Compound & Space group & Case & Method & Remark & Result & expt. \\
\hline
GaAl2Sb3 & P3m1 & neutral Sb vacancy (next to 3 Al and 1 Ga), 24-atom cell & GGA-PBE & - & mean outward shift of the defect site's first shell of neighbours -0.133 Å; largest shift of a host atom 0.823 Å & - \\
zinc-blende SiGe & F-43m & (110) surface, 3.9 Å film, hydrogen-capped & r2SCAN+rVV10 & - & ionization potential 5.1 eV & - \\
AgInTe2 & R3m & - & GGA-PBE & - & lattice constant a 4.662 Å; lattice constant c 22.46 Å; density 5.631 g/cm³; mean distance to the nearest neighbour 2.800 Å; shortest distance between two atoms 2.749 Å & AgInTe2 (chalcopyrite, I-42d): density 6.12 g/cm³ (X-ray) \\
Mn4Co2CuAuAl8 & Fmmm & - & GGA-PBE & - & magnetic moment 0.5 μB/atom & - \\
MnNiGa & P63/mmc & Cr substituting for Mn, 1 in 12 & GGA-PBEsol & - & lattice constant a 4.074 Å; lattice constant c 5.064 Å; mean distance from the doped site to its 14 nearest neighbours 2.648 Å; change in volume per atom 0.039 % & - \\
SnGeS₂Se₂ & Pm & 2D sheet, layer count 3 & DFT-LDA & doubtful & electron affinity 5.8 eV & - \\
face-centered cubic gold & - & - & DFT-LDA & - & density of states within about 0.4 eV of the Fermi level 0.291 states/eV per atom & - \\
Ba₅SrO₆ & C2/m & neutral O monovacancy (next to 4 Ba and 2 Sr), 24-atom cell, chemical potentials of the pure elements & GGA-PBEsol & - & formation energy 5.8 eV & - \\
C15 Laves phase BaPd2 & Fd-3m & neutral N interstitial, 24-atom cell & GGA-PBEsol & doubtful & density of states within about 0.4 eV of the Fermi level 0.312 states/eV per atom & - \\
rock-salt HfN & Fm-3m & (001) surface, 9.1 Å film & r2SCAN+D3(BJ)-ATM & - & surface energy 1.9 J/m2 & - \\
GeSiN₂O & Cm & neutral Ge monovacancy, 30-atom cell, chemical potentials of the pure elements & r2SCAN+rVV10 & doubtful: it includes the strain energy of another functional's geometry & formation energy 10.1 eV & - \\
InGa₃Al₂N₆ & Pm & neutral Ga monovacancy (site 1 of 3), 24 atoms per supercell & AM05 & - & net spin moment of the cell 3 μB; largest spin moment on one atom 0.604 μB & - \\
BiInSe₃ & C2/m & 2D sheet, 1 ML & PET-OMat-S+D3(BJ) (machine-learned potential) & - & cleavage energy 0.4 J/m2 & - \\
1T'-molybdenum(IV) telluride & - & substitutional As impurity at the Te site (site 2 of 4), As doping level: 12.5% & rVV10 & - & density of states within about 0.4 eV of the Fermi level 0.416 states/eV per atom & - \\
β-Ge3N4 & P63/m & C substituting for N (site 1 of 2), 1 in 24 & GGA-PBEsol & - & lattice constant a 8.097 Å; lattice constant c 3.079 Å; mean distance from the doped site to its 3 nearest neighbours 1.893 Å; change in volume per atom 0.804 % & - \\
Li₂TaNbO₆ & R3 & - & GGA-PBE & - & formation energy -2.6 eV/atom & - \\